* (101̄1)-oriented rhombohedral Ba₂N surface (space group R3̄m), 6.7 Å thin film: GGA-PBEsol vacuum work function 2.16 eV
* Sr₃MgIn₂, film, in (110) orientation,, approximately 9 Å thick, with Al on the outermost In sites: GGA-PBEsol vacuum work function 3.11 eV
* (010)-oriented orthorhombic ZrCuGa surface (space group Pnma), 8.3 Å thin film: r²SCAN+rVV10 vacuum work function 4.40 eV
* (100)-oriented tetragonal Ba₂O surface (space group P4/nmm), 7.6 Å thin film: r²SCAN+SOC vacuum work function 2.08 eV
* (001)-oriented orthorhombic ScSi surface (space group Pnma), 5.3 Å thin film: LDA vacuum work function 3.92 eV
* (110)-oriented monoclinic Nb₂W₆Mo₃ surface (space group C2/m), 8.8 Å thin film: GGA-PBEsol vacuum work function 4.45 eV
* (100)-oriented orthorhombic Ti₅Ge surface (space group Cmmm), 3.9 Å thin film: HSE vacuum work function 3.70 eV
* (110)-oriented tetragonal MgNbPt₂ surface (space group P4/mmm), 4.0 Å thin film: GGA-PBEsol vacuum work function 4.36 eV
* (101)-oriented tetragonal Mg₂Zr₂Zn surface (space group I4/mmm), 9.3 Å thin film: r²SCAN vacuum work function 3.39 eV
* (001)-oriented orthorhombic PtNi₂ surface (space group Cmcm), 9.2 Å thin film: r²SCAN vacuum work function 5.13 eV
* AuSn, (110) film, about 15 Å thick, with Ni for the outermost Au: GGA-PBEsol vacuum work function 4.25 eV
* trigonal MnSeF (space group P3m1), ultrathin sheet, 3-layer: LDA+U (remark: doubtful) vacuum work function 5.97 eV
* Zr4PtSi (space group P4/mcc), (101) surface, 4.2 Å film: WC vacuum work function 3.36 eV
* (110)-oriented tetragonal ScZr₅Zn₄ surface (space group P4/mmm), 4.6 Å thin film: GGA-PBEsol vacuum work function 4.03 eV
* (100)-oriented monoclinic MoRu surface (space group C2), 14.0 Å thin film: vdW-DF-cx vacuum work function 4.01 eV
* Ca3Zn2Si4 (space group C2/m), (110) surface, 7.7 Å film: r²SCAN vacuum work function 3.53 eV